## RhPt3(100) (I4/mmm, no. 139), film thickness 9.7 Å
hybrid DFT (HSE06) results
remark: doubtful: it includes the strain energy of another functional's geometry
surface energy: 2.17 J/m2

## CrPt(101) (P4/mmm, no. 123), film thickness 10.8 Å
DFT (PBEsol) results
remark: not the ground state; doubtful
work function: 5.12 eV

## W2SnS4Se2, Cl incorporated on the Se sublattice (next to 1 Sn and 2 W) in a sheet, x_Cl = 25%
DFT (r2SCAN) results
height between the outermost atoms: 3.476 Å
change in area per atom: 2.381 %

## Ti3Mo2Al(101) (P4/mmm, no. 123), film thickness 12.1 Å
SCAN+rVV10 results
work function: 3.59 eV

## Mg3Y4Bi(11-20) (R-3m, no. 166), film thickness 10.6 Å
r²SCAN+SOC results
work function: 3.65 eV

## orthorhombic CuGeO3, Ag incorporated on the Ge sublattice, 1 in every 8 substituted
r²SCAN+D3(BJ) results
remark: not the ground state
substitution energy: 6.71 eV

## TaMo3C4 (Pm-3m, no. 221)
PET-MAD-S 1.6 (machine-learned potential) results
volume: 10.6 Å³/atom

## IrBiSb (P21/c)
r²SCAN+SOC results
remark: doubtful: it includes the strain energy of another functional's geometry
formation energy: -0.21 eV/atom